{"formula": "Si(CH3)2(CHCH2)* → Si(CH3)2* + CH2CH* on Al-terminated θ-CuAl2(001)", "xc": "harmonic transition-state theory on r²SCAN+rVV10//rev-vdW-DF2", "remark": "the same calculation in rev-vdW-DF2 missed its lab check on barriers", "log10(k1/s⁻¹), forward step, T = 200 °C": 4.3, "log10(k1/s⁻¹), forward step, T = 300 °C": 5.8, "log10(k1/s⁻¹), forward step, T = 400 °C": 7.0, "log10(k_rev/s⁻¹) at 300 °C, per site at unit coverages": 2.2}
{"formula": "reaction Ru(CH3)Cp(CO)2* → Ru(CH3)(CO)2* + (Cp)* on Ru(0001)", "xc": "harmonic transition-state theory on RPBE//rev-vdW-DF2", "remark": "it probably has a faster way to split; DFT didn't follow the whole path", "log10(k1/s⁻¹), forward step, T = 200 °C": 5.4, "log10(k1/s⁻¹), forward step, T = 300 °C": 6.8, "log10(k1/s⁻¹), forward step, T = 400 °C": 7.8, "log10(k_rev/s⁻¹) at 300 °C, per site at unit coverages": -2.1, "log10 of the reactive sticking coefficient at 300 °C": -8.8}
{"formula": "the reaction CH3CCH* → CH2CCH* + H* on Ru/Si-terminated CsCl-type RuSi(110)", "xc": "harmonic transition-state theory on optB88-vdW//rev-vdW-DF2", "remark": "the same calculation in rev-vdW-DF2 missed its lab check on barriers", "log10(k1/s⁻¹), forward step, T = 200 °C": 5.6, "log10(k1/s⁻¹), forward step, T = 300 °C": 6.8, "log10(k1/s⁻¹), forward step, T = 400 °C": 7.6, "log10(k_rev/s⁻¹) at 300 °C, per site at unit coverages": 10.0, "log10 of the reactive sticking coefficient at 300 °C": 0.0}
{"formula": "the reaction CH3CH* + O* → CH2CH* + OH* on Co(0001)", "xc": "harmonic transition-state theory on rev-vdW-DF2", "remark": "this method missed its lab check on barriers", "log10 of the forward rate constant in s⁻¹ at 200 °C, per site at unit coverages": 1.3, "log10 of the forward rate constant in s⁻¹ at 300 °C, per site at unit coverages": 3.3, "log10 of the forward rate constant in s⁻¹ at 400 °C, per site at unit coverages": 4.7, "log10(k_rev/s⁻¹) at 300 °C, per site at unit coverages": 4.9}
{"formula": "Al(CH3)I_ad → Al(CH3)_ad + I_ad on Al-terminated γ-TiAl (110)", "xc": "harmonic transition-state theory on r²SCAN+rVV10//rev-vdW-DF2", "remark": "the same calculation in rev-vdW-DF2 missed its lab check on barriers; the slab's lower magnetic state isn't used", "log10(k1/s⁻¹), forward step, T = 200 °C": 12.0, "log10(k1/s⁻¹), forward step, T = 300 °C": 12.1, "log10(k1/s⁻¹), forward step, T = 400 °C": 12.1, "log10(k_rev/s⁻¹) at 300 °C, per site at unit coverages": 11.4}
{"formula": "the reaction RhCl(PF3)2* + B* → Rh(PF3)2* + BCl* on Rh(111)", "xc": "harmonic transition-state theory on r²SCAN+rVV10//rev-vdW-DF2", "remark": "the same calculation in rev-vdW-DF2 missed its lab check on barriers; the slab's lower magnetic state isn't used", "log10 of the forward rate constant in s⁻¹ at 200 °C, per site at unit coverages": 6.2, "log10 of the forward rate constant in s⁻¹ at 300 °C, per site at unit coverages": 7.4, "log10 of the forward rate constant in s⁻¹ at 400 °C, per site at unit coverages": 8.2, "log10(k_rev/s⁻¹) at 300 °C, per site at unit coverages": 6.3}
{"formula": "Mo(CO)5* → Mo(CO)4* + CO* on Si-terminated tetragonal MoSi2(112)", "xc": "harmonic transition-state theory on optB88-vdW//rev-vdW-DF2", "remark": "the same calculation in rev-vdW-DF2 missed its lab check on barriers", "log10(k1/s⁻¹), forward step, T = 200 °C": 7.2, "log10(k1/s⁻¹), forward step, T = 300 °C": 8.0, "log10(k1/s⁻¹), forward step, T = 400 °C": 8.6, "log10(k_rev/s⁻¹) at 300 °C, per site at unit coverages": 7.9}
{"formula": "reaction Ir(EtCp)(chd)* → Ir(chd)* + (EtCp)* on Ir(111)", "case": "chd: 1,3-cyclohexadiene", "xc": "harmonic transition-state theory on rev-vdW-DF2", "remark": "this method missed its lab check on barriers; DFT didn't follow the whole path; the saddle is mainly another motion than the bond's breaking", "log10(k1/s⁻¹), forward step, T = 200 °C": 9.3, "log10(k1/s⁻¹), forward step, T = 300 °C": 9.9, "log10(k1/s⁻¹), forward step, T = 400 °C": 10.4, "log10(k_rev/s⁻¹) at 300 °C, per site at unit coverages": -15.7, "log10 of the reactive sticking coefficient at 300 °C": 0.0}
{"formula": "SiIOCH(CH3)2* → SiOCH(CH3)2* + I* on the Si-terminated C54-TiSi2(111) surface", "xc": "harmonic transition-state theory on r²SCAN+rVV10//rev-vdW-DF2", "remark": "the same calculation in rev-vdW-DF2 missed its lab check on barriers; no saddle, as the path falls straight to the products", "log10(k1/s⁻¹), forward step, T = 200 °C": 7.9, "log10(k1/s⁻¹), forward step, T = 300 °C": 8.7, "log10(k1/s⁻¹), forward step, T = 400 °C": 9.3, "log10(k_rev/s⁻¹) at 300 °C, per site at unit coverages": 9.1}
{"formula": "decomposition of adsorbed Al(C2H5)2Cl to adsorbed Al(C2H5)Cl and adsorbed C2H5 on Al/Sc-terminated Al3Sc(111)", "xc": "harmonic transition-state theory on r²SCAN+rVV10//rev-vdW-DF2", "remark": "the same calculation in rev-vdW-DF2 missed its lab check on barriers", "log10(k1/s⁻¹), forward step, T = 200 °C": 7.3, "log10(k1/s⁻¹), forward step, T = 300 °C": 8.1, "log10(k1/s⁻¹), forward step, T = 400 °C": 8.8, "log10(k_rev/s⁻¹) at 300 °C, per site at unit coverages": 6.8, "log10 of the reactive sticking coefficient at 300 °C": 0.0}
{"formula": "Si(CH3)2* dissociation into SiCH3* and CH3* on Mo(110)", "xc": "harmonic transition-state theory on RPBE//rev-vdW-DF2", "log10(k1/s⁻¹), forward step, T = 200 °C": 9.8, "log10(k1/s⁻¹), forward step, T = 300 °C": 10.3, "log10(k1/s⁻¹), forward step, T = 400 °C": 10.7, "log10(k_rev/s⁻¹) at 300 °C, per site at unit coverages": 2.9}
{"formula": "reaction AlCpCl* → Al(Cp)* + Cl* on Al-terminated Al3Ti(110)", "xc": "harmonic transition-state theory on rev-vdW-DF2", "remark": "this method missed its lab check on barriers", "log10(k1/s⁻¹), forward step, T = 200 °C": 9.3, "log10(k1/s⁻¹), forward step, T = 300 °C": 9.9, "log10(k1/s⁻¹), forward step, T = 400 °C": 10.3, "log10(k_rev/s⁻¹) at 300 °C, per site at unit coverages": 11.9}